DFT results

| compound | case | functional | remark | result |
|---|---|---|---|---|
| Hf(OiPr)4 adsorbed on W(110), with half a layer of O in threefold hollows (2×1) | coverage 0.59 × 10¹⁴ cm⁻², molecular state | rev-vdW-DF2 | - | closest bonding distance of adsorbate Hf to surface O 2.19 angstrom |
| adsorbed HfF$_4$ on CH$_3$-terminated amorphous SiO$_2$, with 4.1 CH$_3$ per nm² bonded to surface Si | coverage 0.69 × 10¹⁴ cm⁻², molecular state | r2SCAN+rVV10 | one small patch, and a learned potential made the glass | closest bonding distance of adsorbate Hf to surface O 2.40 angstrom; largest change in Hf–F bond distance upon adsorption 0.058 angstrom |
| HfI$_4$ on Mo(110) precovered with 0.5 ML O in threefold hollow sites, (2×1) cell | coverage 0.89 × 10¹⁴ cm⁻², molecular state | vdW-DF2 | - | closest bonding distance of adsorbate Hf to surface O 2.08 angstrom |